First-principles data

compound	case	theory	remark	energy relative to the bulk β (C2/m) phase and free H2O at 0 K [meV per cation]
a free-standing (100) film of 6 cation layers cut from β (C2/m) Ga2O3	indexed on a 12.2 × 3.0 × 5.8 Å cell, 2×1 cell, with 1 H2O taken up on each face per 35 Å² cell	one-shot HSE06 on r2SCAN+rVV10 orbitals and geometries	not checked against measurements	58.1